According to r2SCAN meta-GGA, RuIr6Zn (P4/mmm) has a Ru 4d orbital occupancy per atom of 7.2, a ruthenium 4d band centre (filled states only, Fermi level at zero) of -3.61 eV, an Ir 5d orbital occupancy per atom of 7.9, an iridium 5d band centre (filled states only, Fermi level at zero) of -3.52 eV, a Zn 3d orbital occupancy per atom of 10 and a zinc 3d band centre (filled states only, Fermi level at zero) of -7.16 eV.
According to r2SCAN meta-GGA, La2Ag4Zn5 (Fmmm) has a La 5d orbital occupancy per atom of 2.7, a lanthanum 5d band centre (filled states only, Fermi level at zero) of -2.05 eV, a La 4f orbital occupancy per atom of 0.2, a lanthanum 4f band centre (filled states only, Fermi level at zero) of -1.86 eV, an Ag 4d orbital occupancy per atom of 9.8 and a silver 4d band centre (filled states only, Fermi level at zero) of -5.31 eV.
At the r2SCAN meta-GGA level, Ba3Sr6Mg (P21/m, monoclinic) shows a Ba 5p orbital occupancy per atom of 6.0 and a barium 5p band centre (filled states only, Fermi level at zero) of -14.68 eV.
At the r2SCAN meta-GGA level, LaTaSi3 (P63/mmc, hexagonal) shows a La 5d orbital occupancy per atom of 2.2, a lanthanum 5d band centre (filled states only, Fermi level at zero) of -3.46 eV, a La 4f orbital occupancy per atom of 0.2, a lanthanum 4f band centre (filled states only, Fermi level at zero) of -1.62 eV, a Ta 5d orbital occupancy per atom of 4.2 and a tantalum 5d band centre (filled states only, Fermi level at zero) of -2.55 eV.